First-principles data

r2SCAN run on Au3VSSe3 (R3m) finished: C13 = 26.96 GPa, C33 = 54.52 GPa, C44 = 17.55 GPa, ν_VRH = 0.311, longitudinal sound speed in the polycrystalline material = 2.790 km/s, isotropic aggregate V_S = 1.462 km/s
r2SCAN run on ordered MnFe₂Si₀.₅Ge₀.₅ (P4/mmm, #123) (remark: doubtful: it relaxed to a cell whose proportions differ from the given one's by over 8%) finished: C13 = 131.8 GPa, C33 = 306.2 GPa, C44 = 101.2 GPa, highest spin moment of any atom = 3.038 μB, ν_VRH = 0.309, longitudinal sound speed in the polycrystalline material = 5.677 km/s